DFT results

[DFT-r2SCAN] oxygen vacancy in low-density amorphous InGaZnO4 (4.75 g/cm³), 168-atom sample no. 8 (remark: a learned potential made the glass; not checked against measurements; corrected for the glass's own relaxation; a lower path may be missing): long-range migration barrier from the deepest site (charge +2) = 1.36 eV